{"formula": "Rh4RuY5", "sg": "P4/mmm", "xc": "DFT-r2SCAN", "mean Bader charge (Y) [e]": 1.59, "mean Bader charge (Ru) [e]": -1.62, "mean Bader charge (Rh) [e]": -1.58}
{"formula": "Ga3Sc", "sg": "P63/mmc", "xc": "DFT-r2SCAN", "mean Bader charge (Sc) [e]": 1.45, "mean Bader charge (Ga) [e]": -0.48}
{"formula": "Au3LaNi2", "sg": "Imm2", "xc": "DFT-r2SCAN", "mean Bader charge (La) [e]": 1.61, "mean Bader charge (Ni) [e]": -0.01, "mean Bader charge (Au) [e]": -0.53}
{"formula": "Sc5TeZn2", "sg": "I4/mcm", "xc": "DFT-r2SCAN", "mean Bader charge (Sc) [e]": 1.25, "mean Bader charge (Zn) [e]": -2.04, "mean Bader charge (Te) [e]": -1.87}
{"formula": "YInTe2", "sg": "Pmmn", "xc": "r2SCAN+rVV10", "mean Bader charge (Y) [e]": 1.83, "mean Bader charge (In) [e]": 0.54, "mean Bader charge (Te) [e]": -1.18}
{"formula": "AlS3Si", "sg": "P-31m", "xc": "r2SCAN+rVV10", "mean Bader charge (Al) [e]": 2.33, "mean Bader charge (Si) [e]": 1.99, "mean Bader charge (S) [e]": -1.44}
{"formula": "Cl3Np", "sg": "P63/m", "xc": "r2SCAN+U", "mean Bader charge (Np) [e]": 2.13, "mean Bader charge (Cl) [e]": -0.71}
{"formula": "NbO24P6W3", "sg": "P1", "xc": "r2SCAN+U", "mean Bader charge (Nb) [e]": 3.02, "mean Bader charge (W) [e]": 2.80, "mean Bader charge (P) [e]": 3.92, "mean Bader charge (O) [e]": -1.45}
{"formula": "Np(PO4)F2", "sg": "Pmmn", "xc": "r2SCAN+rVV10", "mean Bader charge (Np) [e]": 2.97, "mean Bader charge (P) [e]": 3.90, "mean Bader charge (O) [e]": -1.43, "mean Bader charge (F) [e]": -0.59}
{"formula": "YAu2(SO4)4", "sg": "C2/m", "xc": "DFT-r2SCAN", "mean Bader charge (Y) [e]": 2.47, "mean Bader charge (Au) [e]": 1.18, "mean Bader charge (S) [e]": 4.08, "mean Bader charge (O) [e]": -1.32}
{"formula": "O6PaRhTi", "sg": "P42nm", "xc": "DFT-r2SCAN", "mean Bader charge (Rh) [e]": 1.46, "mean Bader charge (Pa) [e]": 2.99, "mean Bader charge (Ti) [e]": 2.34, "mean Bader charge (O) [e]": -1.13}
{"formula": "C3H5N9O4", "sg": "P21/m", "xc": "r2SCAN+rVV10", "mean Bader charge (C) [e]": 1.63, "mean Bader charge (H) [e]": 0.58, "mean Bader charge (O) [e]": -0.70, "mean Bader charge (N) [e]": -0.55}
{"formula": "HfNb5C6", "sg": "C2/m", "xc": "DFT-r2SCAN", "mean Bader charge (Hf) [e]": 2.04, "mean Bader charge (Nb) [e]": 1.85, "mean Bader charge (C) [e]": -1.88}
{"formula": "GeS2Tl", "sg": "Pnma", "xc": "r2SCAN+rVV10", "mean Bader charge (Tl) [e]": 0.64, "mean Bader charge (Ge) [e]": 1.11, "mean Bader charge (S) [e]": -0.87}
{"formula": "Hg2PaF6", "sg": "P-31m", "xc": "DFT-r2SCAN", "mean Bader charge (Hg) [e]": 0.46, "mean Bader charge (Pa) [e]": 3.28, "mean Bader charge (F) [e]": -0.70}
{"formula": "B4Ce", "sg": "P4/mbm", "xc": "DFT-r2SCAN", "mean Bader charge (Ce) [e]": 1.61, "mean Bader charge (B) [e]": -0.40}
{"formula": "BrCl6HTc", "sg": "P1", "xc": "r2SCAN+rVV10", "mean Bader charge (Tc) [e]": 1.68, "mean Bader charge (H) [e]": 0.42, "mean Bader charge (Br) [e]": 0.19, "mean Bader charge (Cl) [e]": -0.38}
{"formula": "Fe3Cl8", "sg": "C2/m", "xc": "r2SCAN+U+rVV10", "mean Bader charge (Fe) [e]": 1.52, "mean Bader charge (Cl) [e]": -0.57}
{"formula": "Zr3InN", "sg": "P4/mbm", "xc": "DFT-r2SCAN", "mean Bader charge (Zr) [e]": 1.18, "mean Bader charge (In) [e]": -1.54, "mean Bader charge (N) [e]": -2.01}
{"formula": "AsBaBi", "sg": "C2/m", "xc": "r2SCAN+rVV10", "mean Bader charge (Ba) [e]": 1.31, "mean Bader charge (Bi) [e]": -0.25, "mean Bader charge (As) [e]": -1.05}
{"formula": "FeGaV6", "sg": "Pm-3", "xc": "DFT-r2SCAN", "mean Bader charge (V) [e]": 0.42, "mean Bader charge (Fe) [e]": -1.36, "mean Bader charge (Ga) [e]": -1.19}
{"formula": "BaIn2Sb2", "sg": "R-3m", "xc": "r2SCAN+rVV10", "mean Bader charge (Ba) [e]": 1.29, "mean Bader charge (In) [e]": 0.38, "mean Bader charge (Sb) [e]": -1.03}
{"formula": "Mg2MnO6W", "sg": "R3", "xc": "r2SCAN+U", "mean Bader charge (Mg) [e]": 1.76, "mean Bader charge (Mn) [e]": 1.57, "mean Bader charge (W) [e]": 3.19, "mean Bader charge (O) [e]": -1.38}
{"formula": "AlCa2In", "sg": "Amm2", "xc": "DFT-r2SCAN", "mean Bader charge (Ca) [e]": 1.32, "mean Bader charge (In) [e]": -1.63, "mean Bader charge (Al) [e]": -1.02}
{"formula": "Bi2Rb3Sc", "sg": "Ibam", "xc": "r2SCAN+rVV10", "mean Bader charge (Rb) [e]": 0.72, "mean Bader charge (Sc) [e]": 1.50, "mean Bader charge (Bi) [e]": -1.83}
{"formula": "BiLuO3", "sg": "C2/c", "xc": "DFT-r2SCAN", "mean Bader charge (Lu) [e]": 2.21, "mean Bader charge (Bi) [e]": 1.83, "mean Bader charge (O) [e]": -1.35}
{"formula": "H6Li2Ni", "sg": "Fm-3m", "xc": "DFT-r2SCAN", "mean Bader charge (Li) [e]": 0.90, "mean Bader charge (Ni) [e]": 0.20, "mean Bader charge (H) [e]": -0.34}
{"formula": "B4Li6O9", "sg": "P21/c", "xc": "DFT-r2SCAN", "mean Bader charge (Li) [e]": 0.90, "mean Bader charge (B) [e]": 2.41, "mean Bader charge (O) [e]": -1.67}
{"formula": "BaCuIn6", "sg": "P4/mmm", "xc": "DFT-r2SCAN", "mean Bader charge (Ba) [e]": 1.22, "mean Bader charge (Cu) [e]": -0.38, "mean Bader charge (In) [e]": -0.14}
{"formula": "Ni2Se4V", "sg": "C2/m", "xc": "DFT-r2SCAN", "mean Bader charge (Ni) [e]": 0.58, "mean Bader charge (V) [e]": 1.37, "mean Bader charge (Se) [e]": -0.63}
{"formula": "BO3Y", "sg": "Cmcm", "xc": "DFT-r2SCAN", "mean Bader charge (Y) [e]": 2.33, "mean Bader charge (B) [e]": 2.41, "mean Bader charge (O) [e]": -1.58}
{"formula": "CaGa2IrRh", "sg": "P4/nmm", "xc": "DFT-r2SCAN", "mean Bader charge (Ca) [e]": 1.45, "mean Bader charge (Rh) [e]": -0.82, "mean Bader charge (Ir) [e]": -1.47, "mean Bader charge (Ga) [e]": 0.42}